InPd3Mg3 (#166)
functional: r²SCAN
states at the Fermi level: 0.39 per eV per atom

RhTl2F8 (#12)
functional: r²SCAN
states at the Fermi level: 0.22 per eV per atom

InZn2Sr3 (#123)
functional: r²SCAN
states at the Fermi level: 0.59 per eV per atom

NiBr3 (R-3)
functional: r2SCAN+U+rVV10
states at the Fermi level: 0.93 per eV per atom

Ir3Co4 (#2)
functional: r²SCAN
states at the Fermi level: 0.93 per eV per atom

Sr2Pd2Bi3 (Cmcm)
functional: r2SCAN+rVV10
states at the Fermi level: 0.33 per eV per atom

Ta2Nb2C3 (C2/m)
functional: r²SCAN
states at the Fermi level: 0.39 per eV per atom

Zn3Pt12Fe (#123)
functional: r²SCAN
states at the Fermi level: 0.78 per eV per atom

Ir4ZrMg3 (#123)
functional: r²SCAN
states at the Fermi level: 0.32 per eV per atom

Ta2ScS6 (#12)
functional: r2SCAN+rVV10
states at the Fermi level: 0.36 per eV per atom

SnHfNa2Te4 (#10)
functional: r2SCAN+rVV10
states at the Fermi level: 0.040 per eV per atom

CrBaTe3 (#57)
functional: r2SCAN+rVV10
states at the Fermi level: 0.19 per eV per atom